First-principles data

| compound | symmetry | case | method | remark | result |
|---|---|---|---|---|---|
| Ru(0001) slab with an ordered (2×2) overlayer of O adatoms in threefold hcp positions (¼ monolayer) | - | surface Ru atom (bonded to H and 9 Ru; 1.2 Å below the adsorbate-free surface's top heavy atom; one of 2 alike) beside intact adsorbed trisilylamine, areal coverage of 0.99 per square nanometer | r2SCAN on r2SCAN+rVV10 geometries | at best metastable, as a reacted form is lower | Bader charge of Ru (ground state) 0.01 e; Bader charge of Ru (with the core hole, counting its charge) -0.28 e |
| pristine RuAl (110) facet | - | surface Ru atom (bonded to 6 Al and 4 Ru, and to N of the adsorbate; 0.2 Å above the adsorbate-free surface's top heavy atom) beside intact adsorbed NF3, areal coverage of 1.00 per square nanometer | r2SCAN on r2SCAN+rVV10 geometries | at best metastable, as a reacted form is lower | Bader charge of Ru (ground state) -1.46 e; Bader charge of Ru (with the core hole, counting its charge) -1.35 e |
| Ru_i in amorphous Si4O5N2 | - | q = +1, mean over supercells | r²SCAN | a learned potential made the glass | Bader charge of Ru (at the transition state of migration) 0.76 e; net spin moment (at the transition state of migration) 3 μB; distance from Ru to its nearest atom (at the transition state of migration) 2.34 Å; strain energy of the glass (at the transition state of migration) 0.43 eV |
| low-cristobalite SiO2 (101) facet terminated by single silanols at 4.9/nm² | - | Ru atom (in H3N2Ru; bonded to 2 N, and to 2 O of the surface) of the adsorbed product of the step O-Ru(C5H5)* + N2H4 → O-Ru(NHNH2)* + CpH (earlier: RuCp2 binds at O-H and loses Cp as CpH), areal coverage of 0.61 per square nanometer | r2SCAN on r2SCAN+rVV10 geometries | the product may have lower forms | Bader charge of Ru (ground state) 0.92 e; Bader charge of Ru (with the core hole, counting its charge) 0.97 e; local spin moment of Ru (ground state) 1.76 μB; local spin moment of Ru (with the core hole) 1.44 μB; adsorbate's gain of Bader electrons with the core hole (which overstates the charge transfer) 0.53 |
| substitutional Ru on the Ta site in amorphous Ru50Ta50 | - | mean value over the sites sampled | r²SCAN | a learned potential made the glass | Bader charge of Ru -0.55 e; Bader volume of Ru 17.1 Å³; magnetic moment of Ru 0.0 μB; distance from Ru to its nearest atom 2.55 Å |
| clean (110) surface of tungsten | - | Ru atom (bonded to 7 C, and to W of the surface) of intact adsorbed tricarbonyl(2,3-dimethylbutadiene)ruthenium, areal coverage of 0.88 per square nanometer | r2SCAN on r2SCAN+rVV10 geometries | at best metastable, as a reacted form is lower | Bader charge of Ru (ground state) 0.61 e; Bader charge of Ru (with the core hole, counting its charge) 0.22 e; adsorbate's gain of Bader electrons with the core hole (which overstates the charge transfer) 0.95 |
| NbN | P-6m2 | Ru on Nb's site | r²SCAN | - | Bader charge of Ru 0.42 e; magnetic moment of Ru 0.0 μB; relaxation volume -0.9 Å³; shortest Ru-N distance 2.16 Å; shortest Ru-Nb distance 2.71 Å |
| Cu | Fm-3m, cubic | cleavage through a sheet of Ru on Cu sites in the (111) plane, 1 Ru per 4 primitive in-plane unit cells (planar density 4.52 × 10¹⁴ cm⁻²), electrically neutral cell, cleaved between layers initially 2.06 Å apart, Ru on the relaxed fracture surface | r²SCAN | - | Bader charge of Ru -0.25 e; shortest Ru-Cu distance 2.527 Å; height of Ru above the outermost host atom 0.00 Å |
| clean (110) surface of molybdenum | - | Ru atom (bonded to 8 C, and to Mo of the surface) of intact adsorbed RuCpEt(CO)2, areal coverage of 0.89 per square nanometer | r2SCAN on r2SCAN+rVV10 geometries | - | Bader charge of Ru (ground state) 0.51 e; Bader charge of Ru (with the core hole, counting its charge) 0.17 e; adsorbate's gain of Bader electrons with the core hole (which overstates the charge transfer) 0.97 |
| ruthenium interstitial in amorphous SiBCN with 8% hydrogen | - | q = +2, ensemble mean over amorphous models, lowest-energy site in each | r²SCAN | the glass is a bond-switching model; the guest binds to a flaw of the glass in some cells | Bader charge of Ru 0.34 e; net spin moment 0.7 μB |
| an extra Ru atom in organosilicate glass (SiCOH) with one methyl group to each Si | - | charge +1, mean over cells' lowest sites | r²SCAN | the glass is a bond-switching model | Bader charge of Ru 0.82 e; net spin moment 1.7 μB |
| Ru_i in amorphous Zn2SiO4 | - | q = +1, ensemble mean over amorphous models, lowest-energy site in each | r²SCAN | a learned potential made the glass | Bader charge of Ru 0.77 e; net spin moment 1 μB |
| tungsten carbide (WC) | P-6m2, hexagonal | Ru hopping between interstitial positions | r²SCAN | - | Bader charge of Ru (in the lowest state) -0.38 e; magnetic moment of Ru (in the lowest state) 0.0 μB; relaxation volume (in the lowest state) 22.1 Å³; shortest Ru-C distance (in the lowest state) 1.84 Å; shortest Ru-W distance (in the lowest state) 2.32 Å |
| Ir(111), with a quarter layer of O in fcc hollows (2×2) | - | Ru atom (in C5H5Ru; bonded to 5 C, and to O and 3 Ir of the surface) of the adsorbed product of the step RuCp2 → Ru(C5H5)* + C5H5*, coverage 0.98 per nm² | r2SCAN on r2SCAN+rVV10 geometries | the product may have lower forms | Bader charge of Ru (ground state) 0.69 e; Bader charge of Ru (with the core hole, counting its charge) 0.36 e; adsorbate's gain of Bader electrons with the core hole (which overstates the charge transfer) 1.15 |
| an extra Ru atom in amorphous La2Si2O7 | - | charge +3, mean over cells' lowest sites | r²SCAN | a learned potential made the glass | Bader charge of Ru 1.50 e; net spin moment 2 μB |
| an extra Ru atom in borosilicate glass with four B to 15 Si | - | charge 0, mean over cells | r²SCAN | the glass is a bond-switching model | Bader charge of Ru (at the start of migration) 0.42 e; net spin moment (at the start of migration) 2 μB; distance from Ru to its nearest atom (at the start of migration) 2.12 Å; strain energy of the glass (at the start of migration) 1.31 eV |
| Ru_i in amorphous W50Si20N30 | - | relaxed from the largest voids, site-averaged | r²SCAN | a learned potential made the glass | Bader charge of Ru (at rest) -0.46 e; Bader volume of Ru (at rest) 15.4 Å³; magnetic moment of Ru (at rest) 0.0 μB; distance from Ru to its nearest atom (at rest) 2.14 Å |